Computed values

Formula & Symmetry & Case & Functional & Remark & Result \\
\hline
antipolar o-ZrO2 (Pbca) with 12.5% of cation sites occupied by Gd and 12.5% by Ta & - & no applied stress, one SQS realization with cell contents Zr24Gd4Ta4O64 & r2SCAN+rVV10 & not checked against measurements & energy above the polar orthorhombic phase (Pca2_1) -11.0 meV per formula unit \\
gas-phase dissociative ionization e⁻ + TeH(OMe) → TeH + OCH3⁺ (rearranged) + 2 e⁻ & - & - & ωB97M-V//ωB97X-D3(BJ) & not checked against measurements & reaction threshold energy from thermochemistry at 0 K 9.10 eV \\
dissociative electron capture by gaseous Ni(O)H to give NiO⁻ and atomic hydrogen & - & - & ωB97M-V//ωB97X-D3(BJ) & not checked against measurements; unsure, as CCSD(T) disagrees; a ground state's spin is unsure & reaction threshold energy from thermochemistry at 0 K 0.79 eV \\
gaseous NiBr⁺ & - & triplet, cation of: nickel monobromide & B2GP-PLYP-D3(BJ)//ωB97X-D3(BJ) & the singlet is spin-contaminated, so the true gap is probably about twice this; a ground state's spin is unsure & singlet energy relative to the triplet (without ZPE) -0.05 eV \\
HBr(ads) on a-InGaZnO4, OH site density 6.9 /nm² & - & associative (non-dissociative) adsorption at 0.86 nm⁻² & rev-vdW-DF2//r2SCAN+rVV10 & not checked against measurements; one small patch, and a learned potential made the glass; the surface is metastable, as it has a lower form; at best metastable, as a reacted form is lower in r2SCAN+rVV10 & E_slab+ads − E_slab − E_ads,free -0.42 eV \\
Hf0.5Zr0.5O2:Ca (3.12 cat%) in the monoclinic P21/c phase with compensating V_O on 1.56% of sites & - & epitaxially strained to the (001) plane of the polar phase at +1% biaxial strain, in its own lowest-energy orientation, single Zr16Hf15CaO63 SQS & DFT-r2SCAN & not checked against measurements & calculated energy band gap (counting any defect levels) 4.3 eV \\
petříčekite (CuSe2) & - & after r2SCAN structural relaxation, unit cell with c < a < b & r2SCAN + Boltzmann transport with a constant mean free path & not checked against measurements & transverse Lorentz-force magnetoresistance Δρ/ρ (mean over three axes, B × MFP = 100 T nm) 0.34 %; transverse Lorentz-force magnetoresistance Δρ/ρ (mean over three axes, B × MFP = 1000 T nm) 13 %; orbital Δρ/ρ (B ∥ I, three-axis average, Bℓ = 100 T nm) 0.22 %; orbital Δρ/ρ (B ∥ I, three-axis average, Bℓ = 1000 T nm) 7.2 % \\
bare Ru(0001) & - & tetrakis(dimethylamido)hafnium adsorbed on a full inhibitor layer of butanal (bound by butanal → C4H7O* + ½ H2; 3.8 per nm²), less one molecule per cell,, 1.57 nm² cell, gas at 10 Pa & transition-state theory on r2SCAN+rVV10 & not checked against measurements; with estimated vibrations & log10 of the equilibrium fractional coverage by the intact molecule at 250 °C, ignoring reactions -7.5 \\
the gas-phase ion-pair formation e⁻ + NiCl(NH2) → Ni(NH2)⁺ + Cl⁻ + e⁻ & - & - & ωB97M-V//ωB97X-D3(BJ) & not checked against measurements & reaction threshold energy from thermochemistry at 0 K 8.19 eV \\
dimerized Si(100) (2×1) with a monolayer of H, one on each dimer atom & - & surface Si atom (bonded to H and 2 Si, and to O of the adsorbate; 0.1 Å above the adsorbate-free surface's top heavy atom) beside reacted CO2 (inserted into a surface Si-Si bond), surface concentration Γ = 0.85 nm⁻² & r2SCAN+rVV10 & other products may be lower & Si–H bond length 1.49 Å; silicon–silicon bond length 2.35 Å; substrate–adsorbate bond distance d(Si–O) 1.67 Å \\
silylated SiO2 (α-cristobalite, (101) face) with 2.4 –OSi(CH₃)₃ and 2.4 residual OH per nm² & - & Cl atom (in Cl3Hf; bonded to Hf; one of 3 alike) of the adsorbed product of the step O-H* + HfCl4 → O-HfCl3* + HCl, surface concentration Γ = 0.61 nm⁻² & r2SCAN ΔSCF on r2SCAN+rVV10 geometries & not checked against measurements; one of several forms of this termination; the product may have lower forms & ΔBE(Cl 2p3/2) vs. Cl bonded to Hf in HfCl4(g) -1.60 eV; initial-state component of the Cl 2p3/2 binding energy shift with respect to Cl bound to Hf in gaseous HfCl4 -0.64 eV; screening term in ΔEB(Cl 2p3/2) relative to Hf-bound Cl in HfCl4(g) -0.96 eV \\
rutile TiO2 & - & interstitial H, charge 0, spin 1/2, about C1 symmetry, nucleus: Ti with 6 O at 1.90 to 2.01 Å, 3.56 Å from the atom with the most spin & r2SCAN on HSE06 geometries & hardly checked against measurements for such a metal; the orbital term is left out, and may be large; in a test radical the isotropic part was over 25% off the all-electron value & axial component of the ⁴⁷Ti hyperfine tensor, (A∥ − a_iso)/2 -0.51 MHz \\
RuAl & Pm-3m & step running along the [001] direction on the (110) facet, single-height unreconstructed steps separated by 14.7 Å terraces on (430), edge termination ranked second in stability by PBEsol at the centre of the chemical potential window, lowest coordination number 8 on Ru, 0.5 Al atoms missing per period with respect to bulk and terraces & RPBE on rescaled PBEsol geometries & the same calculation in r2SCAN+rVV10 missed its lab check; the unreconstructed terrace may be unstable against steps & formation energy per step period at the center of the chemical potential range bounded by the pure elements 1142 meV; step line energy at the midpoint of the chemical potential range bounded by the pure elements 378.2 meV/Å; step formation energy per period in the Ru-rich limit (μ_Ru of pure Ru) 828 meV; step formation energy per period in the Al-rich limit (μ_Al of pure Al) 1457 meV \\
baddeleyite (ZrO2) & - & C–H complex (C_{O}–H_{i}), charge 0, spin 1/2, on the O site with 3 Zr at a mean 2.09 Å, about C1 symmetry, nucleus: Zr with 6 O at 2.04 to 2.29 Å and 1 C at 2.33 Å, 2.33 Å from the atom with the most spin & DFT-HSE06 & this charge is never the stable one; the isotropic part is numerically unsure by about 3 MHz; the isotropic part lacks core polarization & A(⁹¹Zr) principal value (smallest in magnitude) -33.8 MHz; intermediate-magnitude principal value of the ⁹¹Zr hyperfine tensor -34.0 MHz; largest-magnitude principal value of the ⁹¹Zr hyperfine tensor -53.5 MHz \\
t-phase ZrO2 (P42/nmc) with 6.25% Mg (cation-site basis) and 3.12% compensating O vacancies (O-site basis) & - & epitaxially strained to the (001) plane of the polar phase at -2% biaxial strain, in its own lowest-energy orientation, single Zr30Mg2O62 SQS & r2SCAN+rVV10 & - & effective coordination number around Mg 5.0; mean bond length at Mg sites 2.063 Å; effective coordination number around Zr 6.7; mean bond length at Zr sites 2.147 Å; effective coordination number around O 3.4; mean bond length at O sites 2.144 Å \\
uncovered TiN(100) compared with amorphous SiO2 having an OH density of 4.1 nm⁻² & - & initial uptake of MoOCl4 after the inhibitor ethanol (100 Pa; a layer with a one-molecule gap in each cell wherever it stays), P_prec = 10 Pa & transition-state theory on r2SCAN+rVV10 (no better than guessing on published processes) & this method missed its lab check on sticking probabilities; first steps on ideal surfaces, not a film's selectivity; one patch of a glass that a learned potential made; the slab has a lower form; this approach missed its lab check on selectivity; uptake on TiN(100) is rough & base-10 logarithm of the TiN(100)-to-SiO2 uptake rate ratio at 250 °C 1.2 \\
an O vacancy near the interface of amorphous Al2O3 on amorphous InGaZnO4 & - & 2.5 Å into the amorphous InGaZnO4 from interface 2, total charge +1, reaction: H in the O vacancy → the vacancy + H on a nearby anion & r2SCAN + harmonic transition-state theory & one path at one site in one model; an end point may not be fully relaxed; may include a change elsewhere in the stack; more than one step, with one saddle converged; only H's modes are counted, with one too many at the saddle; no tunnelling; not checked against measurements & kf,H/kf,D at 125 °C 1.1; kf,H/kf,D at 400 °C 1.1 \\
CH3C(CH)O* + O* -> CH3C(C)O* + OH* on Cu (111) & - & - & harmonic transition-state theory on optB88-vdW//rev-vdW-DF2 & the same calculation in rev-vdW-DF2 missed its lab check on barriers & log10 of the forward rate coefficient in s⁻¹ per surface site at 200 °C, for unit coverages of the reactants 0.8; log10 of the forward rate coefficient in s⁻¹ per surface site at 300 °C, for unit coverages of the reactants 3.0; log10 of the forward rate coefficient in s⁻¹ per surface site at 400 °C, for unit coverages of the reactants 4.5; log10 kb (s⁻¹ per site, unit coverages) at 300 °C 4.9 \\
amorphous phase of In-Ga-Zn-O with 3:1:1 cation stoichiometry & - & O atom (bonded to 2 In and 2 Zn; 2.82 Å from the defect) at an O vacancy (charge +2; the missing O was bonded to 1 In and 2 Ga; nearest metals Ga at 2.0 Å, In at 2.1 Å, Ga at 2.3 Å, Zn at 2.7 Å and In at 3.4 Å) & LAK on r2SCAN geometries & such values missed their lab check; a learned potential made the glass; the sign means little, as η is near 1 & ¹⁷O C_Q 2.89 MHz \\
wurtzite GaN with Mg on 4.17% of the cation sites and Nb on 2.08% of the cation sites & - & stress-free, one quasi-random Ga45Mg2NbN48 cell & r2SCAN+rVV10 & not checked against measurements & ε⊥(0) relative to c at fixed strain 9.82; clamped static relative permittivity along the c axis 11.03 \\
Y5Ru2 & C2/c & r²SCAN geometry, b < c < a setting & HSE06 + Boltzmann transport with a constant mean free path & the same calculation in r2SCAN missed its lab check & effective carrier density derived from the magnitude of the averaged Hall coefficient at 295 K 0.828 ×10²² cm⁻³; Hall mobility per nanometre of carrier mean free path (T = 295 K) 2.24 cm2/V·s \\
LiNbO3 & R3c & (11-20) cleavage, LiNbO3-type structure, a corrugated cut whose sides interlock by 0.73 Å, with O outermost on both sides & DFT-r2SCAN & this cut was chosen for its relaxed work, and a flat one may break fewer bonds & rigid-body separation energy E_sep at a crack opening of 0.15 Å 0.104 J m⁻²; rigid-body separation energy E_sep at a crack opening of 0.3 Å 0.367 J m⁻²; rigid-body separation energy E_sep at a crack opening of 0.45 Å 0.722 J m⁻²; rigid-body separation energy E_sep at a crack opening of 0.6 Å 1.116 J m⁻²; rigid-body separation energy E_sep at a crack opening of 0.8 Å 1.644 J m⁻²; rigid-body separation energy E_sep at a crack opening of 1.05 Å 2.240 J m⁻² \\
bixbyite In2O3 & Ia-3 & Y on In's site, in its lowest form at each charge & DFT-HSE06 & the supercell may bias an open shell's anisotropy; not checked against measurements & (+1/0) charge transition level above the VBM at -1.5% hydrostatic volume change 0.136 eV; (+1/0) charge transition level above the VBM at +1.5% hydrostatic volume change 0.181 eV; thermodynamic transition level +1/0 above the valence band edge for -2% biaxial strain on (001), in the most stable defect orientation 0.215 eV; thermodynamic transition level +1/0 above the valence band edge for +2% biaxial strain on (001), in the most stable defect orientation 0.222 eV; CTL (+1/0) from the valence band edge at -1% strain, [110] uniaxial loading, most favourable orientation 0.188 eV; CTL (+1/0) from the valence band edge at +1% strain, [110] uniaxial loading, most favourable orientation 0.161 eV \\
InAs & - & O substituting for As, net charge +1 e & DFT-r2SCAN & the host's gap nearly or wholly closes in this functional; rough, as an atom is too loosely held to be harmonic & longitudinal force constant ΦL(O–In) for the 3 In atoms nearest to O 4.1 eV/Å²; O–In stretching force constant for the 4th nearest In atom -0.9 eV/Å² \\
SiO2 on Si(110) & - & Si atom (bonded to 5 O at 1.65 to 1.83 Å; 1.8 Å from the defect's centre; 4.7 Å into the amorphous SiO2 from the interface) at an O dangling bond (backed by one Si) (charge -1; 5.8 Å into the amorphous SiO2 from the interface) in a stack & PBEsol ΔSCF on HSE06 geometries & atoms' shifts narrowly missed their lab check; one small model of the interface; atoms move off their sites; the frozen core made Si's shifts 12% too large in test molecules; includes this model's interface dipole & Si 2p core-level shift relative to the mean binding energy inside defect-free Si 2.66 eV; Si 2p initial-state shift with respect to the average binding energy in the interior of the silicon without the defect 0.50 eV; core-hole relaxation contribution to the Si 2p photoelectron binding-energy shift, with zero at the mean line inside the defect-free silicon 2.16 eV \\
*MoOF2 → *MoF2 + *O over Mo(321) & - & - & RPBE//rev-vdW-DF2 & - & activation energy (Ea) relative to the adsorbed reactant state 0.43 eV \\
P42/nmc tetragonal HfO2 containing 3.12% lutetium and 3.12% tantalum on the metal sites & - & no applied stress, one SQS realization with cell contents Hf30LuTaO64 & DFT (LDA) & the same calculation in r2SCAN+rVV10 missed its lab check & energy above the polar orthorhombic phase (Pca2_1) 64.1 meV per formula unit \\
Σ67 (337)[1-10] symmetric tilt grain boundary in fluorite CoSi2 & - & - & r2SCAN + Landauer transport & this method missed its lab check on pure metals' clean boundaries; a lower structure may exist; may depend on the cell's size; the boundary changed form in its last relaxation & Sharvin-corrected specific resistance 1.46 fΩ m²; mean electron reflection probability 54.1 %; Landauer G/A 0.3707 ×10¹⁵ S/m² \\
the gas-phase dissociation PH3 → PH2 + H & - & - & B2GP-PLYP-D3(BJ)//ωB97X-D3(BJ) & not checked against measurements & energy required to break the bond at T = 0 K 3.38 eV \\
a Si dangling bond (backed by two Si and one O) near the interface of HfSiO4 on Si(001) & - & 0.7 Å into the Si from interface 1, the upper (001) face of Si against HfSiO4, total charge 0, reaction: Si• + H2 → Si-H + H & HISS & one path at one site in one model; the released atom ends up bonded, not free; the same calculation in HSE06 missed its lab check & energy of the initial state with respect to the neutral dangling bond plus free H2 0.17 eV; ETS relative to neutral DB + H2(g) 1.02 eV; reaction energy for infinitely separated reactants and products 0.91 eV \\
gas-phase reaction InBr3 + H2S → InBr2(SH) + HBr & - & - & PBE0-D3(BJ) & not checked against measurements; the saddle lies below the separated products; the barrier from the reactants' complex may be much higher & one-step enthalpic barrier at 298 K, measured from the isolated reactants 4.5 kJ/mol; ΔS^‡ of the elementary step at 298 K and 1 bar, vs. separated reactants -143 J/(mol K) \\
gas-phase reaction Hf(N(CH3)2)4 → Hf(N(CH3)2)3 + N(CH3)2 & - & - & RPBE//PBE0-D3(BJ) & not checked against measurements & ΔH_298K of reaction 323.1 kJ/mol \\